Computed values

Within r²SCAN on HSE06 geometries, a missing In atom (v_In) in InGaZnO4 (P2/m) (Ga and Zn ordered in rows, charge -1, spin 1, on the In site with 6 O at a mean 2.19 Å, about C2h symmetry, nucleus: In with 6 O at 2.09 to 2.26 Å, 2.23 Å from the atom with the most spin, mean of 4 alike) (remark: this charge is never the stable one; the isotropic part lacks core polarization) is found to have a ¹¹⁵In isotropic hyperfine constant of -41.5 MHz and an axial hyperfine parameter b for indium-115 (with A∥ = a + 2b) of -1.22 MHz.

Within harmonic transition-state theory on r²SCAN+rVV10//rev-vdW-DF2, the reaction Ru(CH2CHCHCH2)* → Ru(CH2CHCHCH)* + H* on Ru(0001) precovered with 11.8 O per nm² (1.02 nm² cell) (remark: the same calculation in rev-vdW-DF2 missed its lab check on clean surfaces' barriers; the barrier may be too high, as the path starts above the reactants' lowest state) is found to have a 200 °C forward rate constant, log10(k/s⁻¹) of 0.3, a 300 °C forward rate constant, log10(k/s⁻¹) of 2.5, a 400 °C forward rate constant, log10(k/s⁻¹) of 4.0 and a log10 of the site-normalized backward rate constant in s⁻¹ at unit coverages, 300 °C of 8.8.

gaseous Ga(acac)2 (name: bis(acetylacetonato)gallium) was studied in ωB97M-V//ωB97X-D3(BJ), where its Ga 4s component of the MO hosting the attached electron after anion rearrangement equals 46 %, its O 2p component of the MO hosting the attached electron after anion rearrangement equals 24 %, its Ga 4p component of the MO hosting the attached electron after anion rearrangement equals 19 %, its C 2p component of the MO hosting the attached electron after anion rearrangement equals 6 % and its ⟨r²⟩^(1/2) of the extra electron's orbital in the rearranged anion equals 2.0 Å.

Within r²SCAN+rVV10, the reaction CoCp2 → C10H9Co* + H* (by C-H scission; CoCp2 = bis(cyclopentadienyl)cobalt) at a full inhibitor layer of (dimethylamino)trimethylsilane (bound by SiMe3(NMe2) → SiC5H14N* + ½ H2; 2.0 per nm²) on bare Co(0001) (1.47 nm² cell) (remark: not checked against measurements; its electronic state is in doubt; the inhibitors move aside, over an unknown barrier) is found to have an E(adsorbed products) − E(separated reactants) of -0.78 eV.

Within RPBE//r²SCAN+rVV10, the reaction SiHCl3(g) → SiHCl2* + Cl* (dissociative adsorption; the two halves go to the two atoms of one dimer) at whichever two nearby dimer atoms give the lowest path (bare Si and bare Si) on clean Si(001)-2×1, strained by +3.0% in its plane (2.51 nm² cell) (remark: r2SCAN+rVV10 missed its lab check on barriers; a barrierless path may exist) is found to have a transition-state energy relative to the adsorbed state of 0.17 eV, an apparent barrier referenced to separated reactants of 0.33 eV, a reverse reaction barrier of 1.93 eV and an overall kinetic barrier (largest cumulative energy climb between any state and a later one) of 0.33 eV.

Within r²SCAN + SOC, Cu3Sn (P63/mmc) (at the r2SCAN equilibrium geometry) is found to have a ballistic conductance per unit area across the (0001) plane of 0.714 ×10¹⁵ S/m², a ballistic conductance per unit area across the (10-10) plane of 0.734 ×10¹⁵ S/m², a ballistic conductance per unit area across the (11-20) plane of 0.753 ×10¹⁵ S/m² and a ballistic conductance per unit area across the (10-11) plane of 0.765 ×10¹⁵ S/m².

the electron-impact fragmentation of Sn(OH)3 gas into the positive ion Sn(OH)2⁺ and the negative ion OH⁻ was studied in B2GP-PLYP-D3(BJ)//ωB97X-D3(BJ) (remark: not checked against measurements), where its reaction threshold energy from thermochemistry at 0 K equals 9.46 eV.

An O atom (neighbours Zn at 1.92 Å (which has 4 O), Zn at 2.02 Å (4 O), Zn at 2.07 Å (4 O), In at 2.16 Å (5 O)) in In-Zn-O in the amorphous phase (In:Zn at. ratio 1:1) (defect-free, melt-quenched sample 1) was studied in DFT (r2SCAN) (remark: not checked against measurements; a learned potential made the glass), where its ΔEB(O 1s, initial state) with respect to the pristine-film O average equals 0.38 eV.

Within a collision-limit estimate on ωB97M-V//PBE0-D3(BJ), the gas-phase reaction WOCl4(NHMe2) → WOCl4 + HNMe2 (remark: not checked against measurements) is found to have a log10 of the upper limit to the high-pressure-limit rate constant (s⁻¹) at 200 °C of 7.4, a log10 of the upper limit to the high-pressure-limit rate constant (s⁻¹) at 300 °C of 9.3 and a log10 of the upper limit to the high-pressure-limit rate constant (s⁻¹) at 400 °C of 10.7.

H atom transfer from adsorbed CH3CH2CHC to the Si-terminated CoSi2(111) surface, leaving CH3CHCHC* was studied in harmonic transition-state theory on RPBE//rev-vdW-DF2, where its 200 °C forward rate constant, log10(k/s⁻¹) equals 2.6, its 300 °C forward rate constant, log10(k/s⁻¹) equals 4.3, its 400 °C forward rate constant, log10(k/s⁻¹) equals 5.6 and its log10 of the site-normalized backward rate constant in s⁻¹ at unit coverages, 300 °C equals 6.7.

Within DFT (PBEsol), Ta5/Al(111) (most stable configuration found, no reaction with the surface) (remark: the same calculation in r2SCAN+rVV10 missed its lab check; a larger cell may hold a lower, longer shape; rests on an intact structure that is metastable against reacting with the surface) is found to have an energy gain per atom on clustering of isolated adatoms (positive if clustering is favourable) of 1.94 eV, a single-atom removal energy, referenced to an isolated adatom on the surface of 2.31 eV, a ΔE per atom relative to bulk metal of 1.90 eV and an Eb/n relative to isolated gas-phase atoms (positive = bound) of 7.03 eV.

Within RPBE//rev-vdW-DF2, the dissociation of Al(CH3CH(CH2)CH3)3Cl* into Al(CH3CH(CH2)CH3)3* and Cl* on Al-terminated γ-TiAl(110) (remark: this method puts whole depositions too far uphill) is found to have a ΔE_rxn (species adsorbed separately) of 0.35 eV.

the gas-phase reaction WCl5(NH2) → WCl5 + NH2 was studied in ωB97M(2)//PBE0-D3(BJ) (remark: not checked against measurements; spin-orbit coupling is treated only roughly), where its bond dissociation enthalpy, ΔH_298 equals 231.7 kJ/mol.

A free-standing wire, 0.8 nm across and running along [110], of RuAl (Pm-3m) (16 atoms per unit cell, composition Al8Ru8) was studied in DFT (r2SCAN) (remark: magnetic here, unlike the bulk, perhaps spuriously), where its max. site magnetic moment equals 1.49 μ_B, its min. on-site moment μ_min (negative if antiparallel to μ_max) equals -0.04 μ_B and its Σμ_i over all atoms in the 16-atom cell equals 7.02 μ_B.

Within scalar-relativistic PBE0, an isolated pair of neutral Ne and Sr atoms (lowest electronic state found, spin-unrestricted) (remark: unlike r2SCAN's) is found to have a twice the total spin projection (2S_z) at 0.3 Å of 2, a twice the total spin projection (2S_z) at 0.35 Å of 2, a twice the total spin projection (2S_z) at 0.4 Å of 2, a twice the total spin projection (2S_z) at 0.45 Å of 2, a twice the total spin projection (2S_z) at 0.5 Å of 2 and a twice the total spin projection (2S_z) at 0.6 Å of 2.

Within DFT (r2SCAN), the Shockley partial of 90° character in ZnS (F-43m) (Burgers vector 1/6⟨112⟩, line along ⟨110⟩, glide plane (111), core structure: glide set, unreconstructed, dipole array with cores 18 Å apart) (remark: this method missed its lab check) is found to have a ΔE_core per unit dislocation length, referenced to the structure most stable in r2SCAN, averaged over the S-core and Zn-core dislocations of 0.006 eV/Å.

Within optB86b-vdW, an antiparallel bilayer of boron phosphide on WS2 sliding from AbA Ba to AbA Cb stacking (stacking listed bottom to top, anions in uppercase, layers strained to a common in-plane lattice constant) (remark: not checked against measurements) is found to have a lattice constant of 3.190 Å, a change in electrostatic potential difference across the slab (vacuum above minus vacuum below) of 133.9 mV and an out-of-plane 2D switchable polarisation (magnitude of ΔPz/2) of 0.593 pC/m.

Within r²SCAN+rVV10 on rescaled r²SCAN geometries, Ti2CN (I41/amd) is found to have an E_f of -1.58 eV per atom.

A Ru-for-Hf substitution (Ru_Hf) in monoclinic HfO2 (P21/c) (M_tot = 1 μ_B at q = -1, M_tot = 0 μ_B at q = -2) was studied in DD-r²SCAN (remark: such barriers missed their lab check, and real ones can be far lower), where its classical electron-capture energy barrier from the crossing of the configuration-coordinate curves, initial charge -1 equals 0.32 eV and its electron capture barrier from Marcus theory (initial charge state -1) equals 0.27 eV.

An N atom (in C4H12N, which has no bond to the surface; bonded to 3 H and C; donating 2 H bonds to O) of reacted BuNH2 (turned into C4H12N (with H from the slab, with no bond to the surface)) on TiN(111) with a mixed O/OH termination (O:OH = 2:1) filling all sites of the next N layer (θ = 1.08 nm⁻²) was studied in r²SCAN on r²SCAN+rVV10 geometries (remark: an idealized termination; other products may be lower; the hole is probably overscreened in this small cell; a charge-transfer final state, so the main line may lie higher), where its Bader charge of N with the core hole (hole charge included) equals -1.36 e and its Bader electron gain ΔN of the adsorbate in response to core ionization (overestimates the transferred charge) equals 0.56.

The reaction O-H* + Hf(MeCp)2Me2 → O-Hf(MeCp)2Me* + CH4 (Hf(MeCp)2Me2 = dimethylbis(methylcyclopentadienyl)hafnium) on amorphous Al2O3 surface bearing 7.2 OH groups per nm² (2.22 nm² supercell) was studied in r²SCAN+rVV10 (remark: not checked against measurements; one patch of a glass that a learned potential made; the slab has a lower form), where its E(adsorbed products) − E(separated reactants) equals -2.90 eV, its ΔE_rxn (separated reactants → separated products) equals -2.64 eV and its ΔE_des (gaseous product) equals 0.25 eV.

the reaction IrCp(CO)2* → Ir(cyclo[CCHCHCHCH])(CO)2* + H* on Ir(211) was studied in rev-vdW-DF2 (remark: this method missed its lab check; a pose with a barely broken bond is lower; it probably has a faster way to split), where its activation energy (Ea) relative to the adsorbed reactant state equals 0.72 eV.

Within harmonic transition-state theory on RPBE//rev-vdW-DF2, the reaction CH2NCH2* → CH2NCH* + H* on Mo/Si-terminated tetragonal MoSi2(110) is found to have a 200 °C forward rate constant, log10(k/s⁻¹) of 8.1, a 300 °C forward rate constant, log10(k/s⁻¹) of 9.0, a 400 °C forward rate constant, log10(k/s⁻¹) of 9.7 and a log10 of the site-normalized backward rate constant in s⁻¹ at unit coverages, 300 °C of 9.0.

Within r²SCAN+rVV10//rev-vdW-DF2, the reaction Mo(CH2CHCH2)Cp(CO)2* → Mo(CH2CCH2)Cp(CO)2* + H* on Mo(321) (remark: this method puts whole depositions too far uphill) is found to have a ΔE_rxn (species adsorbed separately) of -0.65 eV.